compound  case  theory  remark  result
CH overlayer on Ti5Si3(0001) with both Si and Ti exposed  1.44 nm² surface supercell  rev-vdW-DF2  the program warned about an electronic state  work function Φ at 6.3 nm⁻² 3.68 eV; mean atoms-in-molecules (Bader) net charge per adsorbate at 6.3 per square nanometre -1.57 e; work function Φ at 8.3 nm⁻² 3.35 eV; mean atoms-in-molecules (Bader) net charge per adsorbate at 8.3 per square nanometre -1.57 e
cyclo[C(CHC)CCCHCH]* on Ir(111)  -  rev-vdW-DF2  -  net charge of the adsorbed species by Bader analysis -0.56 e; work function change upon adsorption at one adsorbate per 1.03 nm² -1.07 eV; ω_max of the adsorbate (harmonic) 3127 cm-1
bare ruthenium(0001)  reaction MoCl5 → MoCl4* + Cl* at a full inhibitor layer of acetylacetone (enol) (bound by Hacac → C5H7O2* + ½ H2; 2.5 per nm²), less one molecule per cell,, 1.57 nm² surface unit cell  optB88-vdW//r2SCAN+rVV10  not checked against measurements; its electronic state is in doubt  energy of the transition state with respect to the separated reactants -4.06 eV; TS energy on the inhibited surface relative to that on the uninhibited surface, each at its best site 0.90 eV
elemental silicon (Si)  Cl_i, charge +1, defect conc. 1E20 cm-3, w/o free-carrier scattering  r2SCAN + T-matrix and Boltzmann transport  this method missed its lab check on dopants that give free carriers; rough, as an atom is too loosely held to be harmonic  relative decrease in lattice thermal conductivity κ_L at room temperature 41 %; added lattice thermal resistivity Δ(1/κ_L) at room temperature 4.3 m K/kW
SiGe (space group F-43m) doped with B to 1.5×10²¹ cm⁻³ (6.25% substitution of Si)  ordered alloy, periodic dopants in charge state q = 0, undoped lattice parameters from r2SCAN, w/o SOC  TASK on r2SCAN geometries  not checked against measurements  impurity scattering potential for holes (rms matrix element times cell volume) at q = 0.80 Å⁻¹ and 0.36 eV from the valence band edge 8 eV Å³
free-standing (001) slab of nonpolar orthorhombic (Pbcn) Hf0.5Zr0.5O2 with 6 cation layers  indexed with a = 5.0 Å, b = 5.7 Å, c = 5.2 Å, alternating Hf/Zr layers, no adsorbates  HSE06 on r2SCAN+rVV10 geometries  not checked against measurements; the k-mesh can miss a band edge  mean IE of the two faces 7.57 eV; mean electron affinity of the two faces 2.44 eV; calculated band gap E_g (counting any surface states) 5.13 eV
reaction Rh(cod)Cp(g) + 1/4 CH3OH(g) → Rh(s) + cod(g) + CpH(g) + 1/4 CO(g)  cod: 1,5-cyclooctadiene  rev-vdW-DF2  this method missed its lab check, putting depositions too far uphill  electronic contribution to the reaction energy 0.65 eV; free energy change of the reaction at 200 °C, 1 bar of each gas -0.31 eV; free energy change of the reaction at 300 °C, 1 bar of each gas -0.50 eV; free energy change of the reaction at 400 °C, 1 bar of each gas -0.68 eV
neutral Ca atom interacting with a neutral Pb atom in vacuum  Φ = V/V_C, with V_C the bare-nucleus Coulomb repulsion, lowest electronic state found  scalar-relativistic r2SCAN  not checked against measurements  Coulomb screening factor for atoms 0.3 Å apart 0.119; Coulomb screening factor for atoms 0.35 Å apart 0.0933; Coulomb screening factor for atoms 0.4 Å apart 0.0736; Coulomb screening factor for atoms 0.45 Å apart 0.0587; Coulomb screening factor for atoms 0.5 Å apart 0.0477; Coulomb screening factor for atoms 0.6 Å apart 0.0326
P-for-Si substitution at the Si-terminated CoSi2(111)/Ta-terminated TaN(0001) (WC-type) CSL interface  A = 0.86 nm² per solute, coincidence lattice of 7:12 surface meshes, azimuthal rotation 10.9°, TaN strained by -2.2% and -2.2%  PBEsol  the same calculation in r2SCAN missed its lab check; an idealized interface, with no sites tried inside the TaN; the conductor would break within itself first  Rice-Wang ΔW_sep per solute, solute retained on the cleaved TaN surface (< 0 embrittling) -0.06 eV
reaction Rh(CH2CHCH2)* → Rh* + CH2CHCH2* on Si-terminated MnP-type RhSi(011) (axes b < a < c)  -  harmonic transition-state theory on optB88-vdW//rev-vdW-DF2  the same calculation in rev-vdW-DF2 missed its lab check on barriers; no saddle was found on the path  log10(k_1/s⁻¹), forward step, T = 200 °C 2.4; log10(k_1/s⁻¹), forward step, T = 300 °C 4.2; log10(k_1/s⁻¹), forward step, T = 400 °C 5.5; log10 of the reverse rate constant in s⁻¹ at 300 °C, per site at unit coverages 10.5
low-density a-InGaZnO4 (ρ = 5.53 g/cm³)  nearest metal to an H on metal at an O vacancy holding two H (charge 0)  HSE06 on r2SCAN geometries  such values missed their lab check; a learned potential made the glass; some sites include a lasting rearrangement of the glass  average magnitude of C_Q(⁶⁷Zn) over 4 such Zn sites 21.7 MHz; minimum magnitude of the ⁶⁷Zn quadrupolar coupling constant C_Q over 4 sites where that atom is Zn 6.7 MHz; maximum magnitude of the ⁶⁷Zn quadrupolar coupling constant C_Q over 4 sites where that atom is Zn 47.6 MHz; spread (1 s.d.) in the absolute value of the nuclear quadrupole coupling constant C_Q of ⁶⁷Zn among 4 sites where the atom is zinc 17.9 MHz; mean absolute ⁷¹Ga NQCC (C_Q) across 6 sites where that atom is Ga 14.8 MHz; magnitude of the weakest ⁷¹Ga NMR quadrupolar coupling C_Q among 6 such Ga sites 7.8 MHz
rhombohedral aluminium trifluoride  Cr_i  r2SCAN with HSE06 band edges  a lower state may be missing; less sure for a partly filled d or f shell; a charge may not be stable; the host's gap may be too narrow; the guest may have taken a host atom's site  (2-/-) defect level above the top of the valence band 10.51 eV; (2-/-) defect level below the bottom of the conduction band 0.00 eV